Task: estimate the r2SCAN+rVV10 result for the TiN/Al0.67Sc0.33N/TiN stack in short circuit ((0001)-oriented wurtzite film, N-terminated (111) electrodes) (8 cation layers thick, ordered alloy with zigzag minority-cation chains, rock-salt TiN strained to match the film, abrupt single-domain model, interface with the polarization pointing away from it) (remark: not checked against measurements; the electrode is strained by up to 5.6%).
Answer: areal number density of film N to electrode Ti contacts 3.6 per nm², minimum N(film)–Ti(electrode) interatomic distance d_min 2.75 Å, average N–Ti contact length (N in the film, Ti in the electrode) 2.75 Å, areal number density of film Sc to electrode Ti contacts 10.9 per nm², minimum Sc(film)–Ti(electrode) interatomic distance d_min 3.38 Å and average Sc–Ti contact length (Sc in the film, Ti in the electrode) 3.50 Å

Q: What does r2SCAN+rVV10 give for a shorted metal/GaN/metal structure ((0001)-oriented wurtzite film, Ti(0001) electrodes) (8 cation planes thick, hcp Ti strained to fit the film, single domain, at the interface that the polarization points away from) (remark: not checked against measurements; an electrode reconstructed; an interface reacted)?
A: The areal number density of film N to electrode Ti contacts is 50.5 per nm², the minimum N(film)–Ti(electrode) interatomic distance d_min is 1.94 Å, the average N–Ti contact length (N in the film, Ti in the electrode) is 2.10 Å, the areal number density of film Ga to electrode Ti contacts is 37.5 per nm², the minimum Ga(film)–Ti(electrode) interatomic distance d_min is 2.53 Å and the average Ga–Ti contact length (Ga in the film, Ti in the electrode) is 2.79 Å.

Task: estimate the r2SCAN+rVV10 result for the TiN/GaN/TiN stack in short circuit ((0001)-oriented wurtzite film, Ti-terminated (111) electrodes) (8 cation planes thick, rock-salt TiN strained to fit the film, abrupt single-domain model, at the interface that the polarization points away from) (remark: not checked against measurements; the electrode is strained by up to 6.6%).
Answer: areal number density of film N to electrode Ti contacts 11.4 per nm², minimum N(film)–Ti(electrode) interatomic distance d_min 2.01 Å, average N–Ti contact length (N in the film, Ti in the electrode) 2.01 Å, areal number density of film Ga to electrode Ti contacts 34.2 per nm², minimum Ga(film)–Ti(electrode) interatomic distance d_min 3.21 Å and average Ga–Ti contact length (Ga in the film, Ti in the electrode) 3.22 Å

Task: estimate the r2SCAN+rVV10 result for a shorted capacitor of wurtzite Al0.67Sc0.33N (0001) on Ti-ended TiN(111) and under Al(111) (8 cation planes thick, ordered alloy with zigzag chains of the rarer cation, rock-salt TiN and fcc Al strained to fit the film, abrupt single-domain model, polarized toward the top interface, at the interface that the polarization points away from) (remark: not checked against measurements; the bottom electrode is strained by up to 5.6%).
Answer: areal number density of film N to electrode Ti contacts 25.3 per nm², minimum N(film)–Ti(electrode) interatomic distance d_min 2.23 Å, average N–Ti contact length (N in the film, Ti in the electrode) 2.31 Å, areal number density of film Al to electrode Ti contacts 14.5 per nm², minimum Al(film)–Ti(electrode) interatomic distance d_min 2.63 Å and average Al–Ti contact length (Al in the film, Ti in the electrode) 2.86 Å